{"compound": "tantalum vanadium nitride TaVN2", "space_group": "Imm2", "system": "(100)-oriented surface, 8.5 Å film", "method": "DFT-PBE", "surface energy [J m-2]": 3.2}
{"compound": "Ag (silver)", "space_group": "R-3m", "system": "(0001)-oriented surface, 4.7 Å film", "experiment": "Ag (Fm-3m): mean surface energy 1.14 J/m² (crystal-vapour)", "method": "DFT-PBE", "remark": "doubtful: it includes the strain energy of another functional's geometry", "surface energy [J m-2]": 0.7}
{"compound": "rutile (titanium dioxide)", "system": "(001)-oriented surface, 7.4 Å film", "experiment": "TiO2 (rutile, P42/mnm): mean surface energy 2.2 J/m² (surface enthalpy)", "method": "revPBE", "remark": "doubtful: it includes the strain energy of another functional's geometry", "surface energy [J m-2]": 1.3}
{"compound": "NbP", "space_group": "I41md", "system": "(110) surface, 4.7 Å film", "method": "DFT-r2SCAN", "surface energy [J m-2]": 2.1}
{"compound": "Ba4In2S5Te2", "space_group": "P4/mbm", "system": "(100)-oriented surface, 8.5 Å film", "method": "DFT-PBE", "surface energy [J m-2]": 0.4}
{"compound": "S-phase MgCuAl2", "system": "(001)-oriented surface, 7.0 Å film", "method": "rev-vdW-DF2", "remark": "doubtful: it includes the strain energy of another functional's geometry", "surface energy [J m-2]": 1.5}
{"compound": "CoAl", "space_group": "C2/m", "system": "(001) surface, 7.8 Å film", "method": "DFT-PBEsol", "surface energy [J m-2]": 2.2}
{"compound": "wurtzite zinc selenide", "system": "(10-10)-oriented surface, 3.5 Å film", "experiment": "ZnSe (F-43m): surface energy 0.6 J/m² ((110) face, fracture energy, fracture experiments)", "method": "DFT-PBE", "surface energy [J m-2]": 0.2}
{"compound": "InGaP2", "space_group": "P3m1", "system": "(11-20) surface, 4.0 Å film", "method": "MACE-MPA-0 (machine-learned potential)", "surface energy [J m-2]": 0.5}
{"compound": "karrooite (magnesium dititanate)", "space_group": "Cmcm", "system": "(001)-oriented surface, 10.1 Å film", "method": "r²SCAN+rVV10", "remark": "doubtful: it includes the strain energy of another functional's geometry", "surface energy [J m-2]": 1.6}
{"compound": "In3Al2GaP3As3", "space_group": "Cm", "system": "(010) surface, 12.3 Å film", "method": "DFT-r2SCAN", "remark": "doubtful: it includes the strain energy of another functional's geometry", "surface energy [J m-2]": 0.8}
{"compound": "Zr3CN2", "space_group": "Immm", "system": "(001)-oriented surface, 14.6 Å film", "method": "PET-OMat-S (machine-learned potential)", "surface energy [J m-2]": 2.1}
{"compound": "hexagonal tungsten carbide", "system": "(11-20)-oriented surface, 10.2 Å film", "experiment": "WC (P-6m2): mean surface energy 2.8 J/m²", "method": "SevenNet-l3i5 (machine-learned potential)", "surface energy [J m-2]": 4.9}
{"compound": "PdSi (palladium monosilicide)", "space_group": "P4/nmm", "system": "(001)-oriented surface, 10.1 Å film", "method": "MACE-MPA-0 (machine-learned potential)", "surface energy [J m-2]": 1.2}
{"compound": "indium gallium arsenide In2Ga3As5", "space_group": "I-4m2", "system": "(100)-oriented surface, 8.2 Å film", "method": "DFT-r2SCAN", "remark": "doubtful: it includes the strain energy of another functional's geometry", "surface energy [J m-2]": 0.6}
{"compound": "niobium molybdenum nitride NbMoN2", "space_group": "P3m1", "system": "(11-20)-oriented surface, 4.4 Å film", "method": "DFT-PBE", "surface energy [J m-2]": 2.5}